Computed values

DFT (r2SCAN) run on La2Ir4ZnGe3 (space group P-4m2) finished: volume per atom = 18.6 Å³ per atom
DFT (r2SCAN) run on CaV3O8 (space group C2/m) (remark: the magnetic order is undecided) finished: net spin moment = 0.08 μB/atom
r2SCAN+rVV10 run on Cu2CdSnTe4 (space group I-42m), (001) surface (remark: may be polar) finished: surface formation energy = 0.90 J/m2
DFT (r2SCAN) run on NaMoO2(AsO4) (space group Pna21) finished: formation energy from the elements = -1.80 eV atom⁻¹
r2SCAN+rVV10 run on BaAs2 (space group Pc), (001)-oriented surface (remark: may be polar) finished: surface formation energy = 0.65 J/m2
DFT (r2SCAN) run on MgZn7Sn8As16 (space group I-4), (213)-oriented surface finished: surface formation energy = 0.76 J/m2
DFT (r2SCAN) run on MnSc2S4 (space group Fd-3m), (100)-oriented surface finished: surface formation energy = 0.66 J/m2
r2SCAN+rVV10 run on In2SnTe (space group R3m), neutral Te vacancy, Te-rich finished: ΔEf = 2.05 eV
hybrid DFT (HSE06) run on Cu6TaVS8 (space group P-4m2) finished: calculated E_gap = 2.18 eV
hybrid DFT (HSE06) run on RbNaCdO2 (space group I-4m2) finished: calculated minimum direct energy gap = 2.39 eV
DFT (r2SCAN) run on HfVIr (space group Imma), (110)-oriented surface finished: surface formation energy = 2.82 J/m2
DFT (r2SCAN) run on MnCo (space group P4/mmm) finished: modulus of rigidity = 89 GPa, E = 223 GPa